Compound	Symmetry	Functional	Result	measured
RbBrF4	I4/mcm	r²SCAN+rVV10	D_calc 3.53 g/cm3; formation energy with respect to competing phases -61 meV/atom; cohesive energy per atom 2.75 eV/atom	-
NaAu4Zn2	No. 139	DFT (PBE)	D_calc 12.19 g/cm3; formation energy with respect to competing phases 15 meV/atom; cohesive energy per atom 2.48 eV/atom; density of states at the Fermi energy 0.21 per eV per atom	-
KLiSiF6	No. 149	DFT (r2SCAN)	D_calc 2.57 g/cm3; formation energy with respect to competing phases 9 meV/atom; cohesive energy per atom 4.77 eV/atom	-
Na2PdPt2Se4	Fmmm	r²SCAN+rVV10	D_calc 6.98 g/cm3; cohesive energy per atom 3.89 eV/atom	-
KLi2ThP2	No. 166	DFT (r2SCAN)	D_calc 3.82 g/cm3; formation energy with respect to competing phases 47 meV/atom; cohesive energy per atom 3.76 eV/atom; density of states at the Fermi energy 0.38 per eV per atom	-
ordered Rb0.75Na1.25TiO3	No. 3	r²SCAN+rVV10	D_calc 3.64 g/cm3; cohesive energy per atom 5.26 eV/atom	-
ordered K0.5Na0.5AsH2	No. 5	r²SCAN+rVV10	D_calc 2.46 g/cm3; formation energy with respect to competing phases 33 meV/atom; cohesive energy per atom 2.43 eV/atom	-
anhydrite (CaSO4)	Cmcm	DFT (r2SCAN)	D_calc 2.97 g/cm3; formation energy with respect to competing phases -255 meV/atom; cohesive energy per atom 5.13 eV/atom	density 2.93 g/cm³ (anhydrite, given as specific gravity), cohesive energy 2887.8 kJ/mol (298 K, enthalpy of atomisation at 298.15 K)
ScS	No. 194	r²SCAN+rVV10	D_calc 3.63 g/cm3; cohesive energy per atom 5.79 eV/atom; density of states at the Fermi energy 0.38 per eV per atom	ScS (Fm-3m): density 3.59 g/cm³ (pycnometry)
Ca2ThS3	P-3m1	DFT (r2SCAN)	D_calc 4.87 g/cm3; formation energy with respect to competing phases 22 meV/atom; cohesive energy per atom 5.46 eV/atom; density of states at the Fermi energy 0.16 per eV per atom	-
NaBiO3	No. 62	DFT (r2SCAN)	D_calc 7.20 g/cm3; formation energy with respect to competing phases 33 meV/atom; cohesive energy per atom 3.62 eV/atom	NaBiO3 (R-3): density 6.5 g/cm³ (given as relative density)
ferruccite (NaBF4)	No. 63	DFT (PBEsol)	D_calc 2.50 g/cm3	density 2.47 g/cm³ (orthorhombic, 293 K)
CaSiH	R-3m	r²SCAN+rVV10	D_calc 2.23 g/cm3; cohesive energy per atom 3.66 eV/atom; density of states at the Fermi energy 0.157 per eV per atom	-
ScTaTcIr	No. 216	DFT (r2SCAN)	D_calc 13.27 g/cm3; cohesive energy per atom 7.10 eV/atom; density of states at the Fermi energy 0.131 per eV per atom	-
Co2NiAl4	P4/mmm	DFT (r2SCAN)	D_calc 5.22 g/cm3; cohesive energy per atom 4.55 eV/atom; density of states at the Fermi energy 0.397 per eV per atom	-
ordered K0.5Li0.5I	No. 194	r²SCAN+rVV10	D_calc 3.63 g/cm3; formation energy with respect to competing phases 42 meV/atom; cohesive energy per atom 2.84 eV/atom	-
Y4Pb3Si	Amm2	DFT (r2SCAN)	D_calc 7.65 g/cm3; formation energy with respect to competing phases 60 meV/atom; density of states at the Fermi energy 0.54 per eV per atom	-
SrCaGaSbO6	R3	DFT (r2SCAN)	D_calc 5.81 g/cm3; formation energy with respect to competing phases 22 meV/atom; cohesive energy per atom 5.09 eV/atom	-
LiPd5Se	P4/mmm	DFT (r2SCAN)	D_calc 9.42 g/cm3; formation energy with respect to competing phases 91 meV/atom; cohesive energy per atom 3.79 eV/atom; density of states at the Fermi energy 0.37 per eV per atom	-
Na2GeTeO6	No. 146	DFT (r2SCAN)	D_calc 4.74 g/cm3; formation energy with respect to competing phases -44 meV/atom; cohesive energy per atom 4.22 eV/atom	-
TlSbSe2	No. 166	DFT (r2SCAN)	D_calc 6.97 g/cm3; formation energy with respect to competing phases 15 meV/atom; cohesive energy per atom 2.81 eV/atom	-
LiTcNiSi	F-43m	DFT (r2SCAN)	D_calc 6.97 g/cm3; cohesive energy per atom 4.58 eV/atom; density of states at the Fermi energy 0.63 per eV per atom	-
Hf2PdH2	No. 139	DFT (r2SCAN)	D_calc 12.40 g/cm3; formation energy with respect to competing phases 43 meV/atom; cohesive energy per atom 4.85 eV/atom; density of states at the Fermi energy 0.71 per eV per atom	-
LiCaGa	No. 62	DFT (PBEsol)	D_calc 2.94 g/cm3; density of states at the Fermi energy 0.56 per eV per atom	-